compound  symmetry  functional  remark  result
Lu2PBi  P4/nmm  SOGGA11  -  volume 29.6 Å³/atom
Pd3Si  Pm-3m  r2SCAN meta-GGA  -  elastic constant C44 86.19 GPa; Poisson's ratio (Hill average) 0.342; longitudinal speed of sound in a polycrystal 5.313 km/s; transverse speed of sound in a polycrystal 2.603 km/s; elastic Debye temperature 359.7 K
CuRhCe2Ge4  Amm2  vdW-DF2  doubtful: it includes the strain energy of another functional's geometry  formation energy -0.43 eV/atom
TaAsSe  P4/nmm  r2SCAN meta-GGA  -  density of states within about 0.2 eV of the Fermi level 0.666 states/eV per atom
MnPdHf  I4mm  r2SCAN meta-GGA  -  volume 16.9 Å³/atom
ordered LuTe0.5S0.5  R-3m  r2SCAN meta-GGA  -  density of states within about 0.2 eV of the Fermi level 0.320 states/eV per atom; mean Fermi velocity 3.866 10⁵ m/s; shear modulus (Hill average) 38.14 GPa; Young's modulus (Hill average) 99.49 GPa; elastic constant C11 131.2 GPa; elastic constant C12 60.04 GPa
Al2Ga3N4Sb  Cm  r2SCAN meta-GGA  -  mean distance from the N site to its 4 nearest neighbours 1.982 Å
ordered Cd0.75Hg0.25S0.25Se0.75  P3m1  r2SCAN meta-GGA  -  volume 28.2 Å³/atom